compound & theory & remark & mass density (ρ) [g/cc] & Young's modulus (Y) [GPa] & mean number of nearest neighbours & average distance between bonded atoms [Å] & energy of formation from the elements [eV/atom] \\
\hline
Ge$_{0.46}$Se$_{0.37}$Si$_{0.17}$ glass & r²SCAN+rVV10 & a learned potential made the glass & 4.420 & 45.975 & 3.263 & 2.428 & -0.070 \\